Simulation summary

CoPt2Ni (space group Pmm2) by HSE06 hybrid DFT => calculated energy band gap 0.0 eV
Na3InP2 (space group P21/c) by PET-OMAD-S (machine-learned potential) => ΔEf -0.4 eV per atom
α-TeVO4 (space group P21/c), In substituting for V, 1 in 8 by r2SCANh => calculated widest band gap in the vicinity of the Fermi level 2.097 eV, calculated energy gap between occupied and unoccupied states 2.097 eV, total magnetization of the cell 6 μB, maximum spin magnetic moment on a single atom 0.818 μB
Fe3PtNi4 (space group R-3m), neutral Ni vacancy (next to 6 Fe and 6 Ni), 32-atom cell by r2SCAN meta-GGA (remark: doubtful) => total magnetization of the cell 48.28 μB
Sc4RhCo2Zn (space group R-3m), Ir on the Rh site, on 1 of 4 sublattice sites by DFT (PBEsol) => energy of substitution -0.2 eV
KIrS2 (space group P-3m1), (11-20) slab, t_film = 14.7 Å by MS-PBEl => ionisation energy 3.2 eV
W3MoS6Se2 (space group Imm2), Te substituting for Se, 1 in 4 by HSE06+D3(BJ) (remark: doubtful: it includes the strain energy of another functional's geometry) => energy of substitution 1.0 eV
Li17CoO18 (space group R3m), far pair by r2SCAN meta-GGA (remark: doubtful: two programs disagree under PBEsol) => maximum spin magnetic moment on a single atom 3.023 μB, E(pair) − E(isolated defects) -4.019 eV
InGeBr3 (space group P-1) by r2SCAN meta-GGA => calculated widest band gap in the vicinity of the Fermi level 1.718 eV, calculated energy gap between occupied and unoccupied states 1.718 eV
SrGe2As2 (space group R-3m), atomically thin sheet, 1-layer slab by DFT-LDA => conduction band minimum below the vacuum level 4.0 eV
Ga2AlAsS3 (space group Cm) by MACE-MPA-0 (machine-learned potential) => V/N 23 Å^3/atom
Cu3AsSe4 (space group I-42m), Br on the Se site, on 1 of 16 sublattice sites by DFT (PBEsol) => density of states within about 0.4 eV of the Fermi energy 0.417 states/eV per atom
Y2PdPtAs2 (space group Pmc21) by r2SCAN meta-GGA => ΔEf -1.3 eV per atom
CaPdPtGe2 (space group P4/nmm), (100) slab, t_film = 4.3 Å by DFT (PBEsol) (remark: doubtful) => density of states within about 0.2 eV of the Fermi energy 0.453 states/eV per atom
wurtzite MgTe by r2SCANh => calculated widest band gap in the vicinity of the Fermi level 3.668 eV, calculated energy gap between occupied and unoccupied states 3.668 eV; vs observed: band gap = 3.49 eV (β, wurtzite, direct)
NiGaF6 (space group R-3), (10-10) surface, 4.2 Å film by r2SCAN meta-GGA (remark: doubtful) => maximum spin magnetic moment on a single atom 2.089 μB
ScFe4As2 (space group P42/mnm), (100) slab, t_film = 6.9 Å by r2SCAN meta-GGA (remark: doubtful) => work function 4.5 eV
NbVO5 (space group P21/m), (010) surface, 5.5 Å film by MACE-MPA-0 (machine-learned potential) => E_surf 0.5 J m⁻²
Sc2MnS4 (space group I41/amd), In on the Sc site, on 1 of 8 sublattice sites by PBEsol+DMFT (remark: not the ground state) => largest screened d-shell local moment in the paramagnetic phase 4.704 μB, highest instantaneous on-site magnetic moment of the d electrons 4.736 μB
Ti5Ru6As (space group Immm), (001) slab, t_film = 19.3 Å by r2SCAN meta-GGA => density of states within about 0.2 eV of the Fermi energy 0.469 states/eV per atom
CrB-type YSi, Ge on the Si site, on 1 of 16 sublattice sites by r2SCAN+D3(BJ) => density of states within about 0.4 eV of the Fermi energy 0.486 states/eV per atom
CsAuH3 (space group I4/mmm) by PET-MAD-S 1.6 (machine-learned potential) => V/N 18 Å^3/atom
MnAuZn2 (space group I-4m2), neutral Mn on the Zn site (site 2 of 2), periodic cell with 32 atoms by DFT (PBEsol) => mean radial displacement of the defect's first coordination shell (positive outward) -0.005 angstrom, maximum atomic displacement in the host lattice 0.025 angstrom
Cd2Zn2SeTe3 (space group P-4m2), Cl on the Te site (next to 2 Cd and 2 Zn), on 1 of 12 sublattice sites by r2SCAN meta-GGA => cell length a 4.360 angstrom, c 12.63 angstrom, ⟨d⟩ from the doped site to its 4 NNs 2.722 angstrom, per-atom volume change ΔV/V0 -0.424 %
Ca2AlGeAs (space group P21/m), (010) slab, t_film = 12.7 Å by HSE06 hybrid DFT => E_surf 0.8 J m⁻²
Ta3Nb2Au (space group P4/mmm), neutral He interstitial defect, 24-atom supercell, elemental reference states by r2SCAN+SOC (remark: doubtful: it includes the strain energy of another functional's geometry) => E_form 3.2 eV
Ti2Ru5Al3 (space group P2/m), (110) slab, t_film = 11.1 Å by HISS => work function 3.7 eV
LaAg2Sn2 (space group I4/mmm) by DFT (PBEsol) => density of states within about 0.2 eV of the Fermi energy 0.269 states/eV per atom, C11 110.2 GPa, C12 54.10 GPa, C13 64.82 GPa, C33 120.5 GPa, C44 -10.68 GPa
Ba2GeBi5 (space group I4mm) by HSE06 hybrid DFT => density of states within about 0.4 eV of the Fermi energy 0.428 states/eV per atom
Ti3Se3S2Te (space group Cm) by rev-vdW-DF2 => ΔEf -1.2 eV per atom
MgGeNb2O8 (space group Cm), Mo on the Nb site (site 2 of 2), on 1 of 8 sublattice sites by r2SCAN meta-GGA (remark: doubtful: two programs disagree under PBEsol) => maximum spin magnetic moment on a single atom 0.484 μB
Mg3ZnIn (space group C2/m), (001) slab, t_film = 9.3 Å by DFT (PBEsol) => density of states within about 0.2 eV of the Fermi energy 0.400 states/eV per atom